First-principles data

the aqueous equilibrium [Pd(C2H3O2)(H2O)3]⁺ + C2H3O2⁻ ⇌ [Pd(C2H3O2)2(H2O)2] + H2O (ligand, in any protonation state: acetate) was studied in ωB97M-V/C-PCM//B3LYP-D4 with no outer waters (remark: the same calculation in ωB97M-V/SMD missed its lab check), where its log10 of the binding constant at 25 °C equals 16.3.
Within r2SCAN-D4/SMD//B3LYP-D4 with 12 explicit outer waters, the displacement of one H2O from [Co(H2PO4)(H2O)5]²⁺(aq) by H2PO4⁻(aq) to form [Co(H2PO4)2(H2O)4]⁺(aq) (ligand, in any protonation state: phosphate) (remark: the same calculation in ωB97M-V/SMD missed its lab check; the method's mean absolute error on like measurements is 2.9 log units; a structure keeps a stray imaginary mode) is found to have a log10 of the binding constant at 25 °C of 3.2.
the aqueous equilibrium [Y(H2O)8]³⁺ + C2H4O7P2⁴⁻ ⇌ [Y(C2H4O7P2)(H2O)4]⁻ + 4 H2O (ligand, in any protonation state: 1-hydroxyethane-1,1-diphosphonate) was studied in PBE0-D3(BJ)/SMD//B3LYP-D4 with 12 explicit outer waters (remark: the same calculation in ωB97M-V/SMD missed its lab check; the method's mean absolute error on like measurements is 3.3 log units), where its log10 of the binding constant at 25 °C equals 19.9.
Within r2SCAN-D4/SMD//B3LYP-D4 with 12 explicit outer waters, the binding of NO3⁻ to [Ag(NO3)(H2O)3] in water to give [Ag(NO3)2(H2O)2]⁻ and H2O (ligand, in any protonation state: nitrate) (remark: the same calculation in ωB97M-V/SMD missed its lab check; the method's mean absolute error on like measurements is 2.9 log units) is found to have a log10 of the binding constant at 25 °C of -1.8.
the aqueous equilibrium [Sn(C2H8NO)(OH)(H2O)2]²⁺ + C2H7NO ⇌ [Sn(C2H8NO)2(OH)2]²⁺ + H2O (ligand, in any protonation state: ethanolamine) was studied in r2SCAN-D4/SMD//B3LYP-D4 with 12 explicit outer waters (remark: the same calculation in ωB97M-V/SMD missed its lab check; the method's mean absolute error on like measurements is 2.9 log units), where its log10 of the binding constant at 25 °C equals 1.5.
Within r2SCAN-D4/SMD//B3LYP-D4 with 12 explicit outer waters, the aqueous equilibrium [Cd(C2H7NO)(H2O)4]²⁺ + C2H7NO ⇌ [Cd(C2H7NO)2(H2O)2]²⁺ + 2 H2O (ligand, in any protonation state: ethanolamine) (remark: the same calculation in ωB97M-V/SMD missed its lab check; the method's mean absolute error on like measurements is 2.9 log units) is found to have a log10 of the binding constant at 25 °C of 2.4.
the aqueous equilibrium [Ce(H2O)8]³⁺ + CH3O3S⁻ ⇌ [Ce(CH3O3S)(H2O)8]²⁺ (ligand, in any protonation state: methanesulfonate) was studied in r2SCAN-D4/SMD//B3LYP-D4 with 12 explicit outer waters (remark: the same calculation in ωB97M-V/SMD missed its lab check; the method's mean absolute error on like measurements is 2.9 log units; Ce's f orbital was held fixed, which can move it by several kJ/mol), where its log10 of the binding constant at 25 °C equals 2.9.
Within r2SCAN-D4/SMD//B3LYP-D4 with no outer waters, the complexation reaction [V(H2O)6]³⁺ + C2O4²⁻ = [V(C2O4)(H2O)4]⁺ + 2 H2O in water (ligand, in any protonation state: oxalate) (remark: the same calculation in ωB97M-V/SMD missed its lab check; the method's mean absolute error on like measurements is 10.1 log units) is found to have a log10 of the binding constant at 25 °C of 26.8.